Computed values

ZrSrSb2O8 (space group Cmmm)
functional: r2SCAN
bulk modulus: 169 GPa

Ag4PdLiPt10 (space group Cmmm)
functional: PET-OMat-S (machine-learned potential)
bulk modulus: 172 GPa

Ti3Zr3Ge2Si (space group P-62m)
functional: PET-OMat-S (machine-learned potential)
bulk modulus: 126 GPa

Nb4Hf2C3 (space group C2/m)
functional: PET-OMat-S (machine-learned potential)
bulk modulus: 174 GPa

Au2Ni3CoMn2N (space group Fmm2)
functional: SevenNet-l3i5 (machine-learned potential)
remark: doubtful: it relaxed to a cell whose proportions differ from the given one's by over 8%
bulk modulus: 129 GPa

ordered ZnSn0.5Ge0.5P2 (space group I-4)
functional: PET-OMAD-S (machine-learned potential)
bulk modulus: 75 GPa

ordered BeGeP0.5Sb0.5As (space group C2)
functional: MACE-MPA-0+D3(BJ) (machine-learned potential)
bulk modulus: 79 GPa

PdIrLa (space group Imma)
functional: r2SCAN
bulk modulus: 149 GPa

Zn2CdHgTe2Se2 (space group C2)
functional: SevenNet-0+D3(BJ) (machine-learned potential)
bulk modulus: 49 GPa

Ni4Rh5 (space group I4/mmm)
functional: PBEsol
bulk modulus: 252 GPa

Cd3ZnCa3 (space group Imm2)
functional: PET-MAD-S 1.6 (machine-learned potential)
bulk modulus: 34 GPa

AlPtPd2 (space group P4/mmm)
functional: r2SCAN
bulk modulus: 204 GPa

Zn2PtPd3 (space group P4/mmm)
functional: PBEsol
bulk modulus: 193 GPa

Pb2Ru (space group I4/mcm)
functional: HISS
bulk modulus: 108 GPa

Al3NiPt2TiHf2 (space group Amm2)
functional: PBEsol
bulk modulus: 167 GPa

ZrKO3 (space group C2/m)
functional: r2SCAN
bulk modulus: 107 GPa